Calculated properties

r²SCAN gives an In atom (with a share of the trapped electrons; neighbours O at 2.07, 2.13, 2.15 and 2.45 Å; nearest metal In at 2.91 Å; 2.76 Å from the defect) at interstitial H (charge -1; as a hydroxyl; nearest metals Ga at 2.7 Å, Ga at 2.7 Å, In at 2.8 Å, In at 2.8 Å and Ga at 3.2 Å) in amorphous InGaO_x (In/Ga = 3/1) (remark: not checked against measurements; a learned potential made the glass; metals trap two of the electrons, and in HSE06 such forms are almost never as stable as charge +1; includes a lasting rearrangement of the glass; without the cell's charged background, about 0.2 eV higher per unit of positive charge; with the core hole its sign may differ) an initial-state chemical shift of the In 1s binding energy from its mean in the defect-free film of 0.14 eV and a defect-induced initial-state shift in the In 1s binding energy of the same atom of 0.30 eV.